crystal  space group  theory  result
Ba3CrO5  I4/mcm  r2SCAN+U  highest mode slope 4.7 cm-1/GPa; highest mode Gruneisen parameter 0.48; least Gruneisen parameter of modes from 50 cm-1 0.0; bulk modulus 77 GPa
In5 La3 S12  Ia-3d, no. 230  r2SCAN+rVV10  vibrational free energy (50 K) 34 meV/atom; vibrational free energy (100 K) 30 meV/atom; vibrational free energy (200 K) 11 meV/atom; vibrational free energy (298 K) -18 meV/atom; vibrational free energy (600 K) -150 meV/atom; vibrational free energy (1000 K) -384 meV/atom